formula; space group; case; theory; remark; result
α-quartz SiO2(10-10) with 7.6 vicinal silanols per nm²; -; recoil ejection of H from the surface, kick along the outward normal to the H atom, which has 1 H-O bond to the surface and is outermost, 1.31 nm² cell at 0 K, one trajectory after a recoil of 7.694 eV; r²SCAN molecular dynamics; -; "magnetic moment within the H's atomic spheres (at 1.42 fs) 0.00 μB; magnetic moment within the H's atomic spheres (at 3 fs) 0.00 μB; magnetic moment within the H's atomic spheres (at 4.98 fs) 0.00 μB; magnetic moment within the H's atomic spheres (at 8.35 fs) 0.30 μB; magnetic moment within the H's atomic spheres (at 13.93 fs) 0.36 μB"
Ti(NH2)Br3* → Ti(NH2)Br2* + Br* on N/Ti-terminated TiN(100); -; -; rev-vdW-DF2; -; "Ti-Br distance in the transition state (breaking bond) 3.98 Å; magnitude of the transition state's imaginary frequency (rigid slab) 28 cm-1; net Bader charge on the adsorbate in the transition state -0.81 e; zero-point correction to the forward barrier -0.02 eV"
interstitial C at the coincidence interface of B20 CoSi(001) with Ti-terminated TiN(111); -; one solute atom per 1.15 nm², matched at 6:15 surface cells, rotated by 0°, TiN strained by 1.5% and -2.4%; r²SCAN; "this method missed its lab check; an idealized interface, with no sites tried inside the TiN; the host has moments that may be an artifact; the interface was relaxed in a higher electronic state; the conductor would break within itself first"; "Rice-Wang change in the work of separation per solute atom (negative if embrittling) (solute on the TiN fracture surface) -0.41 eV; change in the work of separation per area (solute on the TiN fracture surface) -0.06 J/m²"
bare amorphous InGaZnO4 substrate; -; "surface Zn atom (bonded to 3 O, and to F of the adsorbate; 1.5 Å below the adsorbate-free surface's top heavy atom) beside intact adsorbed MoF6, coverage 0.86 per nm²"; HSE06 ΔSCF on r²SCAN+rVV10 geometries; "its lab check passed, but had no case like this; one small patch, and a learned potential made the glass; partly dissociated, with a bond stretched by over 18%; a bond of the surface opens"; core-level Zn 2p3/2 binding-energy shift (relative to the substrate's own line) 0.45 eV
HfO2; Pca21; C on O's site next to a vacancy of O, charge -1, spin 1/2, on the O site with 3 Hf at a mean 2.10 Å and the O site with 4 Hf at a mean 2.18 Å, about C1 symmetry, nucleus: C with 4 Hf at 2.08 to 2.17 Å, part of the defect, 4.42 Å from the atom with the most spin; PBEsol on HSE06 geometries; "this charge is never the stable one; the electron may be partly the host's own"; "isotropic ¹³C hyperfine coupling a 9.68 MHz; axial ¹³C hyperfine coupling b (A∥ = a + 2b) 4.94 MHz; net spin on the atom (in its Voronoi cell) 0.067 electrons"
amorphous mixed oxide of indium, gallium and zinc in the atomic proportions 4:2:3; -; "O vacancy (charge +1; the missing O was bonded to 1 In, 1 Ga and 1 Zn; nearest metals Ga at 1.7 Å, Zn at 1.9 Å, In at 2.1 Å, In at 3.2 Å and Ga at 3.3 Å)"; HSE06 on r²SCAN geometries; "not checked against measurements; a learned potential made the glass; this form is never the stable one in HSE06"; "standard deviation of the whole ESR pattern from In, Ga and H hyperfine splittings 90.3 mT; standard deviation of the whole ESR pattern from In, Ga and H hyperfine splittings (without the nucleus that adds most) 10.7 mT; participation ratio of the spin (as a share of a cell of about 170 atoms) 0.035"
h-BN-like AlN with 6.25% Hf and 2.08% compensating vacancies on the cation sublattice, constrained to be planar; -; stress-free, one quasi-random Al44Hf3N48 cell; r²SCAN+rVV10; not checked against measurements; "lattice constant a 3.316 Å; lattice constant c 4.205 Å"
reaction Hf(N(CH3)2)(NH)* → Hf(HN(CH3)2)N* on Hf/N-terminated HfN(100); -; -; r²SCAN+rVV10//rev-vdW-DF2; "the same calculation in rev-vdW-DF2 missed its lab check; the program warned about an electronic state"; activation barrier from the adsorbed reactant 2.29 eV
the aqueous cleavage of the Si-O bond of SiF3-OAs(OH)2 (a cluster model of arsenic-doped oxide) by acid hydrolysis with H3O⁺; -; 3 further explicit waters, etchant at 1 mol/L, associative path; ωB97M-V/C-PCM//B3LYP-D4; "this method missed its lab check; the change with temperature is unreliable; probably too high, as the hydronium must stay beside the bond"; "log10 of the Eyring rate per bond in s⁻¹ (80 °C, 1 mol/L of etchant) 0.2; log10 of the Eyring rate per bond in s⁻¹ (160 °C, 1 mol/L of etchant) 0.3"
gaseous Ge(vinyl)2; -; name: divinylgermanium; ωB97X-D3(BJ); -; "Hirshfeld charge on the Ge atom 0.25 e; Hirshfeld charge on each vinyl ligand -0.12 e"
fluorinated β-Ga2O3(010), with 2.9 terminal F and 8.7 bridging F per nm²; -; etch step HCl(g) → Cl (on 1 Ga) + H (on 1 F) (HCl splitting its H-Cl bond, starting over Ga and O), 1.37 nm² cell; r²SCAN+rVV10; the surface is metastable, as it has a lower form; computed gap of the thin slab with its surface states (before the step) 3.27 eV
anatase TiO2:Be,Sb (1 Be and 2 Sb at Ti sites, 8-formula-unit cell); -; lowest arrangement found, stress-free; DFT-LDA; "the same calculation in r2SCAN+rVV10 missed its lab check; the rutile cell is partly reconstructed; these methods wrongly put other TiO2 phases below rutile"; energy relative to the rutile phase 104.8 meV per formula unit
gas-phase electron-impact dissociative ionization InCl2I + e⁻ → Cl⁺ + InClI + 2e⁻; -; -; B2GP-PLYP-D3(BJ)//ωB97X-D3(BJ); not checked against measurements; thermochemical threshold energy at 0 K 16.44 eV
polar orthorhombic Hf0.5Zr0.5O2 with Ti substituting for 25% of the cations; -; stress-free, one quasi-random Hf12Zr12Ti8O64 cell, uniform polarization reversal with the polar and spacer layers swapping roles; r²SCAN+rVV10; not checked against measurements; "switching barrier 16.9 meV per formula unit; energy of the reversed state relative to the start, with the dopants left in place -12.9 meV per formula unit; spontaneous polarization (half the charge switched along c) 44.8 μC/cm²"
gas-phase dissociative electron attachment e⁻ + Ir(MeCp)(CO)2 → Ir(MeCp)(CO)⁻ + CO; -; -; B2GP-PLYP-D3(BJ)//ωB97X-D3(BJ); not checked against measurements; thermochemical threshold energy at 0 K 1.45 eV
gaseous ZrCl3(OAc)⁺; -; doublet, cation of: (acetato)trichlorozirconium; ωB97X-D3(BJ); -; "shortest Zr-Cl distance (center to ligand) 2.268 Å; longest Zr-Cl distance (center to ligand) 2.435 Å; Zr-O distance (center to ligand) 2.090 Å; smallest Cl-Zr-Cl angle 65 degrees; largest Cl-Zr-Cl angle 115 degrees; smallest Cl-Zr-O angle 97 degrees"
cleavage of the Si–Si bond in the Si cluster model Si(SiH3)F2-SiH3 by HF in water; -; 6 further explicit waters, etchant at 1 mol/L, associative path; ωB97M-V/SMD//B3LYP-D4; this method missed its lab check; electronic energy of the product complex relative to the separated reactants -175.4 kJ/mol
gaseous AlMe2(NHMe); -; name: dimethyl(methylamido)aluminium; ωB97X-D3(BJ); -; zero-point energy 3.429 eV
cubic indium monophosphide; F-43m; As_P at the (111) CTB, a rotation twin, charge 0; r²SCAN (VASP); not checked against measurements; segregation energy (on the site nearest the fault plane, negative if bound) -0.001 eV
mirror-symmetric WSe2/MoSe2/WSe2 trilayer in the AbA/BcB/AbA configuration; -; sites lettered from the bottom, anions in capitals, strained to a common lattice; HSE06 on r²SCAN+rVV10 geometries; not checked against measurements; "share of the conduction band minimum on layer 2 from the bottom 100 %; share of the conduction band minimum on layer 3 from the bottom 0.00 %"
diamond cubic elemental silicon; -; pair made of a substitutional C atom and a substitutional Pt atom (CSi–PtSi), charge -1, Cs but nearly C3v symmetry, local vibrational mode: the highest of 2; PBEsol at r²SCAN's lattice; -; harmonic wavenumber (64-site cell, one k-point) 672 cm-1
BCl3 adsorbed on fluorinated rutile SnO2(110) with 4.7 terminal and 4.7 bridging F per nm²; -; coverage 0.78 per nm², reacted: split into BFCl2 (with F from the surface, unbound) and Cl (on Sn), 1 B-Cl bond opened; HSE06-D3//r²SCAN+rVV10; "not checked against measurements; depends on the slab's thickness; other products may be lower"; reactive adsorption energy from the gas (negative if exothermic) -1.33 eV
bare (111) face of copper; -; "reaction Ru(EtCp)2 → Ru(EtCp)* + EtCp* (Ru(EtCp)2 = bis(ethylcyclopentadienyl)ruthenium) at a full inhibitor layer of 1,3-dimethylimidazol-2-ylidene (bound by IMe → C5H7N2* + ½ H2; 3.4 per nm²), 1.48 nm² cell, gas at 10 Pa"; transition-state theory on optB88-vdW//r²SCAN+rVV10; "not checked against measurements; a surface atom is drawn up, over an unknown barrier; from a constrained structure, not a true saddle; with estimated vibrations"; log10 of the rate constant of the reaction from the adsorbed state in s⁻¹ (250 °C) -20.3
gas-phase reaction CH3CH2OH → CH3CHOH + H; -; -; ωB97M(2)//PBE0-D3(BJ); not checked against measurements; reaction enthalpy at 298 K 396.0 kJ/mol